O-precovered Ru(0001) (0.25 ML, hcp sites, 2×2), surface Ru atom (bonded to H and 9 Ru; 1.2 Å below the adsorbate-free surface's top heavy atom) beside the adsorbed product of the step Hf(NMe2)4 → Hf(NMe2)3* + NMe2*, at a coverage of 0.99/nm² by PBEsol ΔSCF on r2SCAN+rVV10 geometries (remark: its lab check passed, but had no case like this; the product may have lower forms) => binding energy E$_{b}$ of the ruthenium 3d5/2 level with respect to the Fermi energy after calibration to one experimental line 279.56 eV, E$_{B}$(Ru 3d5/2) − E$_{B}$(substrate Ru 3d5/2) -0.43 eV
free-standing Hf$_{0.5}$Zr$_{0.5}$O$_{2}$ slab (parent phase: monoclinic P21/c, orientation: (111), cation layers: 5), Hf planes alternating with Zr planes, HF coverage: 1 per 49 Å² cell on each face by r2SCAN+rVV10 (remark: not checked against measurements) => interlayer relaxation between cation layers 1 and 2 relative to the bulk (numbered from the surface, averaged over both faces) 0.2 %, interlayer relaxation between cation layers 2 and 3 relative to the bulk (numbered from the surface, averaged over both faces) 0.3 %
polar Pca21 HfO$_{2}$ containing 6.25 Sr atoms per 100 cation sites and 3.12 compensating vacancies per 100 O sites (dopants successively filling adjacent cation sheets normal to [001]), zero stress, Hf$_{30}$Sr$_{2}$O$_{62}$ supercell, single domain, axis 1 ∥ long axis, axis 3 ∥ P (fluorite reference) by DFT (LDA) (remark: not checked against measurements) => second-order elastic constant C44 84 GPa, second-order elastic constant C55 80 GPa, second-order elastic constant C66 112 GPa
theta-Al$_{2}$O$_{3}$, V$_{O}$-Si$_{Al}$ complex, lowest-energy configuration for each charge state by DFT (r2SCAN) (remark: not checked against measurements) => min eig(P$_{ij}$), elastic dipole tensor, q = -1, E$_{F}$ − E$_{VBM}$ = 0 (positive for expansion) -9.8 eV, middle eigenvalue of the elastic dipole tensor, charge state -1, E$_{F}$ at the valence band maximum (positive for lattice expansion) 0.6 eV, elastic dipole tensor, max. principal value (q = -1, E$_{F}$ at VBM, > 0 for expansion) 8.9 eV
short-circuited Al(111)/wurtzite Al$_{0.67}$Sc$_{0.33}$N(0001)/Al(111) capacitor, monodomain ferroelectric 16 cation layers thick, fcc Al strained to be commensurate with it, less abundant cation ordered into zigzag chains, sharp interfaces by RPBE on r2SCAN+rVV10 geometries (remark: the same calculation in HSE06 missed its lab check; an electrode reconstructed) => n-type Schottky barrier with polarisation pointing away from the interface 0.79 eV, n-type SBH (polarization into the interface) 0.97 eV, p-type Schottky barrier with polarisation pointing away from the interface 2.18 eV, depth of the valence-band maximum below the electrode Fermi level (P toward the interface) 2.00 eV
gaseous 2,2,2-trifluoroethanol (CF3CH2OH), C atom (bonded to 2 H, O and C), free molecule by PBEsol ΔSCF on r2SCAN+rVV10 geometries => C 1s photoelectron peak position on a vacuum-referenced binding-energy scale calibrated with one experimental line 293.53 eV, C 1s CLS relative to C coordinated to 4 H in an isolated CH$_{4}$ molecule 2.69 eV
single Cu adatom at a type-A step edge (square microfacet) of Ir(111) by RPBE => adsorption energy difference between the foot of the step and the terrace (step minus terrace, negative if the step is favored) -0.778 eV
cubic AlP, Mo$_{i}$ defect, atoms exchanged with reservoirs of the pure elements by hybrid DFT (HSE06) (remark: a lower state may be missing; a hybrid suits this metal reservoir poorly; not checked against measurements) => E$_{form}$ (E$_{F}$ at midgap) 2.54 eV, equilibrium charge state for a mid-gap Fermi level 1 e, formation energy at the VBM for charge state +2 0.80 eV, formation energy at the VBM for charge state +1 1.40 eV, formation energy at the VBM for charge state 0 2.63 eV
4H-SiC, Cu$_{C}$ defect, polytype 4H, site C(k), defect charge +3, Cu off-site after relaxation, defect density 1e20 cm^-3, scattering by free carriers excluded, direction-averaged by r2SCAN + T-matrix and Boltzmann transport (remark: this method missed its lab check on dopants that give free carriers; may not be converged in the phonon mesh) => lattice thermal conductivity at room temperature with defect scattering from the mass difference only 217 W/mK
Ge(111) surface with each topmost Ge atom bonded to one H atom, etch step (*Ge)GeF3 + HF(g) → *GeH + GeF4(g) (HF breaking the last Ge-Ge back bond; once the site has reacted with 2 HF), periodic slab with a lateral area of 1.25 nm² by rev-vdW-DF2//r2SCAN+rVV10 (remark: r2SCAN+rVV10 missed its lab check on barriers; a barrierless path may exist; other bonds change too) => activation barrier relative to the adsorbed reactants 1.94 eV, relative TS energy (separated reactants = 0) 1.57 eV
amorphous InGaZnO$_{4}$ with 6.9 OH/nm², reaction O-H* + Ru(EtCp)2 → O-Ru(EtCp)* + EtCpH (Ru(EtCp)2 = bis(ethylcyclopentadienyl)ruthenium), lateral cell area: 1.16 nm² by rev-vdW-DF2//r2SCAN+rVV10 (remark: r2SCAN+rVV10 missed its lab check on barriers; crowded by its periodic images; one patch of a glass that a learned potential made; the slab has a lower form) => activation energy from the adsorbed state 1.79 eV
polar orthorhombic (Pca21) ZrO2 with Te on 12.5% of the cation sites, stress-free, one quasi-random Zr28Te4O64 cell, single domain, axis 1 the long one and 3 along the polarization as counted from fluorite by DFT (LDA) (remark: not checked against measurements) => e33 piezoelectric coefficient -1.10 C m⁻², e31 piezoelectric coefficient -1.26 C m⁻², e32 piezoelectric coefficient -1.27 C m⁻², e15 piezoelectric coefficient -0.32 C m⁻², e24 piezoelectric coefficient 0.67 C m⁻²